formula; system; functional; remark; result
amorphous In-Ga oxide (In:Ga = 2:1); "O atom (bonded to 3 In and 1 Ga; 2.87 Å from the defect) at an O vacancy holding one H (charge -1; as H on metal; the missing O was bonded to 3 In and 1 Ga; nearest metals In at 1.9 Å, Ga at 2.1 Å, In at 2.1 Å, In at 2.6 Å and In at 3.3 Å)"; LAK on r2SCAN geometries; "such values missed their lab check; a learned potential made the glass; the structure isn't a minimum in HSE06; it may ionize in a larger cell; metals trap two of the electrons, and in HSE06 such forms are almost never as stable as charge +1"; nuclear quadrupole coupling constant C_Q of ¹⁷O -3.09 MHz
a-InGaZnO (In:Ga:Zn = 3:2:1); "O atom (bonded to 1 In and 2 Ga; 2.86 Å from the defect) at an O vacancy (charge +2; the missing O was bonded to 2 In, 1 Ga and 1 Zn; nearest metals In at 2.5 Å, Zn at 2.5 Å, In at 2.6 Å, Ga at 3.1 Å and Ga at 3.1 Å)"; DFT (r2SCAN); "such values missed their lab check; a learned potential made the glass; the sign means little, as η is near 1"; "nuclear quadrupole coupling constant C_Q of ¹⁷O 4.67 MHz; asymmetry parameter η of the electric field gradient tensor 0.90"
a-InGaZnO (In:Ga:Zn = 1:1:4); "O atom (bonded to 2 In and 2 Zn; 2.34 Å from the defect) at interstitial H (charge -1; as H on metal; nearest metals In at 1.8 Å, In at 2.1 Å, Zn at 2.2 Å, Zn at 2.4 Å and Zn at 3.2 Å)"; LAK on r2SCAN geometries; "such values missed their lab check; a learned potential made the glass; usually not the lowest form at this charge; the sign means little, as η is near 1"; nuclear quadrupole coupling constant C_Q of ¹⁷O 2.14 MHz
a-InGaO (In:Ga = 3:1); "O atom (bonded to 3 In; 3.77 Å from the defect) at an O vacancy holding one H (charge -1; as H on metal; the missing O was bonded to 3 In and 1 Ga; nearest metals In at 2.1 Å, In at 2.2 Å, Ga at 2.5 Å, In at 2.7 Å and In at 3.6 Å)"; LAK on r2SCAN geometries; "such values missed their lab check; a learned potential made the glass; it may ionize in a larger cell; metals trap two of the electrons, and in HSE06 such forms are almost never as stable as charge +1"; nuclear quadrupole coupling constant C_Q of ¹⁷O 3.79 MHz
amorphous In-Ga-Zn oxide (In:Ga:Zn = 1:3:6); "O atom (bonded to 1 Ga and 2 Zn; 2.52 Å from the defect) at interstitial H (charge -1; as a hydroxyl; nearest metals Ga at 2.3 Å, Zn at 2.3 Å, Zn at 2.6 Å, Zn at 2.7 Å and Zn at 2.8 Å)"; LAK on r2SCAN geometries; "such values missed their lab check; a learned potential made the glass; metals trap two of the electrons, and in HSE06 such forms are almost never as stable as charge +1"; nuclear quadrupole coupling constant C_Q of ¹⁷O 4.22 MHz
a-InGaZnO (In:Ga:Zn = 3:1:2); "O atom (bonded to 3 In and 1 Zn; 3.16 Å from the defect) at an O vacancy with one H 3.6 Å away (charge -1; as H on metal; the missing O was bonded to 3 In and 1 Ga; the metals nearest to the vacant site are Zn at 1.5 Å, Ga at 1.6 Å, In at 2.5 Å, Zn at 2.8 Å and Zn at 3.5 Å)"; LAK on r2SCAN geometries; "such values missed their lab check; a learned potential made the glass; it may ionize in a larger cell; metals trap two of the electrons, and in HSE06 such forms are almost never as stable as charge +1"; nuclear quadrupole coupling constant C_Q of ¹⁷O -1.96 MHz
amorphous In-Ga-Zn oxide (In:Ga:Zn = 2:3:1); "O atom (bonded to 1 In and 2 Ga; 3.47 Å from the defect) at an O vacancy (charge +2; the missing O was bonded to 1 In and 2 Ga; nearest metals Ga at 1.9 Å, Ga at 2.3 Å, In at 2.5 Å, In at 3.0 Å and Ga at 3.2 Å)"; LAK on r2SCAN geometries; "such values missed their lab check; a learned potential made the glass"; nuclear quadrupole coupling constant C_Q of ¹⁷O 3.80 MHz
a-InGaO (In:Ga = 1:2); "O atom (bonded to 2 In and 1 Ga; 3.76 Å from the defect) (the higher in coupling of 2 such) at interstitial H (charge +1; as a hydroxyl; nearest metals Ga at 2.2 Å, Ga at 2.4 Å, Ga at 2.5 Å, In at 2.9 Å and Ga at 3.3 Å)"; HSE06 on r2SCAN geometries; "such values missed their lab check; a learned potential made the glass"; nuclear quadrupole coupling constant C_Q of ¹⁷O 6.18 MHz
a-GaZnO (Ga:Zn = 1:1); "O atom (bonded to 1 Ga and 2 Zn; 2.89 Å from the defect) at an O vacancy with one H 2.5 Å away (charge -1; as H on metal; the missing O was bonded to 1 Ga and 2 Zn; the metals nearest to the vacant site are Ga at 1.6 Å, Zn at 1.7 Å, Zn at 2.2 Å, Ga at 2.9 Å and Ga at 3.3 Å)"; HSE06 on r2SCAN geometries; "such values missed their lab check; a learned potential made the glass; metals trap two of the electrons; the sign means little, as η is near 1"; nuclear quadrupole coupling constant C_Q of ¹⁷O 5.39 MHz
a-InZnO (In:Zn = 1:2); "O atom (bonded to 1 In and 3 Zn; 3.15 Å from the defect) at an O vacancy holding one H (charge +1; as H on metal; the missing O was bonded to 1 In and 3 Zn; nearest metals Zn at 1.9 Å, Zn at 1.9 Å, In at 2.4 Å, Zn at 2.8 Å and In at 3.0 Å)"; HSE06 on r2SCAN geometries; "such values missed their lab check; a learned potential made the glass; includes a lasting rearrangement of the glass"; nuclear quadrupole coupling constant C_Q of ¹⁷O 2.92 MHz
a-GaZnO (Ga:Zn = 2:1); O atom (bonded to 3 Ga at 1.89 to 2.00 Å), defect-free, quenched sample 7; LAK on r2SCAN geometries; "such values missed their lab check; a learned potential made the glass"; nuclear quadrupole coupling constant C_Q of ¹⁷O 5.39 MHz
a-InGaZnO (In:Ga:Zn = 1:3:2); "O atom (bonded to 1 In, 2 Ga and 1 Zn; 2.91 Å from the defect) at an O vacancy (charge +2; the missing O was bonded to 3 Ga and 1 Zn; nearest metals Ga at 2.1 Å, Ga at 2.3 Å, Ga at 2.3 Å, Zn at 2.4 Å and Ga at 3.0 Å)"; LAK on r2SCAN geometries; "such values missed their lab check; a learned potential made the glass"; nuclear quadrupole coupling constant C_Q of ¹⁷O -2.10 MHz
a-InGaZnO (In:Ga:Zn = 2:1:3); "O atom (bonded to 2 In and 1 Ga; 2.60 Å from the defect) at an O vacancy holding two H (charge +2; as one H on metal and a hydroxyl; the missing O was bonded to 3 In and 1 Zn; nearest metals In at 2.0 Å, Zn at 2.3 Å, In at 2.4 Å, In at 2.8 Å and Zn at 2.8 Å)"; DFT (r2SCAN); "such values missed their lab check; a learned potential made the glass"; "nuclear quadrupole coupling constant C_Q of ¹⁷O 4.39 MHz; asymmetry parameter η of the electric field gradient tensor 0.37"
amorphous In-Zn oxide (In:Zn = 2:1); "O atom (bonded to 4 Zn; 3.65 Å from the defect) at interstitial H (charge +1; as a hydroxyl; nearest metals Zn at 2.4 Å, Zn at 2.5 Å, Zn at 2.5 Å, In at 2.8 Å and Zn at 2.9 Å)"; LAK on r2SCAN geometries; "such values missed their lab check; a learned potential made the glass"; nuclear quadrupole coupling constant C_Q of ¹⁷O 1.94 MHz
a-InGaZnO (In:Ga:Zn = 10:1:1); "O atom (bonded to 3 In and 1 Ga; 3.53 Å from the defect) at interstitial H (charge -1; as H on metal; nearest metals In at 1.8 Å, Ga at 2.3 Å, In at 2.9 Å, In at 2.9 Å and In at 3.7 Å)"; LAK on r2SCAN geometries; "such values missed their lab check; a learned potential made the glass; usually not the lowest form at this charge"; nuclear quadrupole coupling constant C_Q of ¹⁷O -1.54 MHz
a-InZnO (In:Zn = 1:3); "O atom (bonded to 1 In and 3 Zn; 3.44 Å from the defect) at an O vacancy (charge 0; the missing O was bonded to 2 In and 1 Zn; nearest metals In at 2.0 Å, In at 2.1 Å, Zn at 2.6 Å, Zn at 2.8 Å and Zn at 3.4 Å)"; LAK on r2SCAN geometries; "such values missed their lab check; a learned potential made the glass; it may ionize in a larger cell"; nuclear quadrupole coupling constant C_Q of ¹⁷O 2.21 MHz
a-InGaZnO (In:Ga:Zn = 1:4:1); "O atom (bonded to 1 In and 2 Ga; 3.98 Å from the defect) at interstitial H (charge -1; as H on metal; nearest metals Zn at 1.7 Å, In at 1.8 Å, Ga at 2.8 Å, Ga at 2.9 Å and Ga at 3.4 Å)"; LAK on r2SCAN geometries; "such values missed their lab check; a learned potential made the glass; usually not the lowest form at this charge"; nuclear quadrupole coupling constant C_Q of ¹⁷O 5.45 MHz
amorphous Ga-Zn oxide (Ga:Zn = 5:1); "O atom (bonded to 3 Ga; 3.20 Å from the defect) at an O vacancy (charge 0; the missing O was bonded to 2 Ga and 1 Zn; nearest metals Ga at 1.4 Å, Ga at 1.6 Å, Zn at 2.3 Å, Ga at 2.8 Å and Ga at 3.2 Å)"; HSE06 on r2SCAN geometries; "such values missed their lab check; a learned potential made the glass"; nuclear quadrupole coupling constant C_Q of ¹⁷O 5.13 MHz
a-InGaO (In:Ga = 1:1); "O atom (bonded to 2 In and 1 Ga; 2.63 Å from the defect) at interstitial H (charge -1; as a hydroxyl; nearest metals Ga at 2.4 Å, In at 2.5 Å, In at 2.6 Å, Ga at 2.6 Å and Ga at 2.8 Å)"; HSE06 on r2SCAN geometries; "such values missed their lab check; a learned potential made the glass; it may ionize in a larger cell; metals trap two of the electrons, and in HSE06 such forms are almost never as stable as charge +1; includes a lasting rearrangement of the glass"; nuclear quadrupole coupling constant C_Q of ¹⁷O 3.14 MHz
a-InZnO (In:Zn = 1:5); "O atom (bonded to 1 In and 3 Zn; 1.66 Å from the defect) at interstitial H (charge -1; as a hydroxyl; nearest metals Zn at 2.4 Å, Zn at 2.4 Å, Zn at 2.7 Å, Zn at 2.7 Å and Zn at 3.0 Å)"; DFT (r2SCAN); "such values missed their lab check; a learned potential made the glass; it may ionize in a larger cell; metals trap two of the electrons, and in HSE06 such forms are almost never as stable as charge +1; includes a lasting rearrangement of the glass"; "nuclear quadrupole coupling constant C_Q of ¹⁷O 2.00 MHz; asymmetry parameter η of the electric field gradient tensor 0.73"
amorphous form of Ga₂O₃; O atom (bonded to 3 Ga at 1.90 to 1.98 Å), defect-free, quenched sample 8; r2SCAN with semicore states; "such values missed their lab check; a learned potential made the glass"; nuclear quadrupole coupling constant C_Q of ¹⁷O 5.53 MHz
a-InZnO (In:Zn = 1:1); "O atom (bonded to 2 In and 3 Zn; to 2 In and 2 Zn without the defect; 3.10 Å from the defect) at interstitial H (charge +1; as a hydroxyl; nearest metals In at 2.6 Å, In at 2.7 Å, In at 2.8 Å, Zn at 3.0 Å and In at 3.1 Å)"; HSE06 on r2SCAN geometries; "such values missed their lab check; a learned potential made the glass"; nuclear quadrupole coupling constant C_Q of ¹⁷O 0.96 MHz
amorphous In-Ga-Zn oxide (In:Ga:Zn = 4:1:1); O atom (bonded to 2 In and 1 Ga at 1.85 to 2.13 Å), defect-free, quenched sample 7; LAK on r2SCAN geometries; "such values missed their lab check; a learned potential made the glass"; nuclear quadrupole coupling constant C_Q of ¹⁷O 4.71 MHz
a-GaZnO (Ga:Zn = 1:5); O atom (bonded to 1 Ga and 2 Zn at 1.84 to 1.91 Å), defect-free, quenched sample 4; r2SCAN with semicore states; "such values missed their lab check; a learned potential made the glass"; nuclear quadrupole coupling constant C_Q of ¹⁷O 5.33 MHz
a-InGaZnO (In:Ga:Zn = 1:1:2); "O atom (bonded to 1 In and 2 Ga; to 1 In, 1 Ga and 1 Zn without the defect; 3.06 Å from the defect) at interstitial H (charge -1; as a hydroxyl; nearest metals Zn at 2.4 Å, Zn at 2.4 Å, Zn at 2.5 Å, Zn at 2.8 Å and In at 2.9 Å)"; LAK on r2SCAN geometries; "such values missed their lab check; a learned potential made the glass; it may ionize in a larger cell; metals trap two of the electrons, and in HSE06 such forms are almost never as stable as charge +1; includes a lasting rearrangement of the glass"; nuclear quadrupole coupling constant C_Q of ¹⁷O 4.44 MHz
a-InGaZnO (In:Ga:Zn = 1:2:1); "O atom (bonded to 3 Ga; 3.45 Å from the defect) at interstitial H (charge +1; as a hydroxyl; nearest metals Ga at 2.5 Å, In at 2.7 Å, In at 3.0 Å, Zn at 3.0 Å and Ga at 3.1 Å)"; HSE06 on r2SCAN geometries; "such values missed their lab check; a learned potential made the glass"; nuclear quadrupole coupling constant C_Q of ¹⁷O 4.99 MHz
a-InZnO (In:Zn = 5:1); "O atom (bonded to 4 In; 2.73 Å from the defect) at interstitial H (charge -1; as H on metal; nearest metals In at 1.9 Å, In at 1.9 Å, In at 3.1 Å, In at 3.3 Å and Zn at 3.4 Å)"; DFT (r2SCAN); "such values missed their lab check; a learned potential made the glass; usually not the lowest form at this charge"; "nuclear quadrupole coupling constant C_Q of ¹⁷O 1.85 MHz; asymmetry parameter η of the electric field gradient tensor 0.89"
low-density amorphous InGaZnO₄ (5.53 g/cm³); "O atom (bonded to 3 Ga; 3.15 Å from the defect) at an O vacancy with one H 4.3 Å away (charge +1; as H on metal; the missing O was bonded to 3 Ga and 1 Zn; the metals nearest to the vacant site are Ga at 2.1 Å, Zn at 2.2 Å, Ga at 2.4 Å, Ga at 2.5 Å and Ga at 3.1 Å)"; LAK on r2SCAN geometries; "such values missed their lab check; a learned potential made the glass; the structure isn't a minimum in HSE06"; nuclear quadrupole coupling constant C_Q of ¹⁷O 5.13 MHz
a-InGaO (In:Ga = 1:5); O atom (bonded to 3 Ga at 1.86 to 1.93 Å), defect-free, quenched sample 3; r2SCAN with semicore states; "such values missed their lab check; a learned potential made the glass"; nuclear quadrupole coupling constant C_Q of ¹⁷O 6.22 MHz